Within rev-vdW-DF2//r2SCAN+rVV10, the reaction O-HfI3* + H2O + H2O → O-HfI2(OH)* + HI + H2O (co-reactant's ligand exchange; following O-H* + HfI4 → O-HfI3* + HI; the grafted Hf is bonded to one O and one OH of the surface) on α-cristobalite SiO2(101) with 4.9 single silanols per nm² (1.63 nm² cell) (remark: not checked against measurements) is found to have an energy of co-adsorbing both molecules ahead of reaction (negative when bound) of -1.64 eV and an energy of the separated products relative to the separated reactants of 0.03 eV.